1. Ba2BiFeO6 [Fm-3m]: DFT (r2SCAN) average on-site plus induced spin moment μ_s per Fe 4.73 μ_B
2. LiCo(SeO4)2 [C2/m]: r²SCAN+U average on-site plus induced spin moment μ_s per Co 4 μ_B
3. Ca2Fe(BO3)2 [P-1]: r²SCAN+U average on-site plus induced spin moment μ_s per Fe 4 μ_B
4. FeCH3PO3·H2O [P21]: r²SCAN+rVV10 average on-site plus induced spin moment μ_s per Fe 4 μ_B
5. TiV4Cr [P4/mmm]: DFT (r2SCAN) average on-site plus induced spin moment μ_s per Cr 1.36 μ_B
6. SrCaCuO3 [Imm2]: DFT (r2SCAN) average on-site plus induced spin moment μ_s per Cu 0.57 μ_B
7. KCrGeSe3 [P21/m]: r²SCAN+rVV10 average on-site plus induced spin moment μ_s per Cr 3 μ_B
8. Sc2Co3Ir [P63/mmc]: DFT (r2SCAN) average on-site plus induced spin moment μ_s per Co 1.15 μ_B
9. Y2MnCrO6 [P21/c]: r²SCAN+U average on-site plus induced spin moment μ_s per Mn 4 μ_B, average on-site plus induced spin moment μ_s per Cr 3 μ_B
10. CoMoSeO6 [P21212]: r²SCAN+U+rVV10 average on-site plus induced spin moment μ_s per Co 3 μ_B
11. K2RhF6 [P-3m1]: DFT (r2SCAN) average on-site plus induced spin moment μ_s per Rh 1 μ_B
12. TmTi2Ga4 [I4/mmm]: DFT (r2SCAN) average on-site plus induced spin moment μ_s per Ti 0.87 μ_B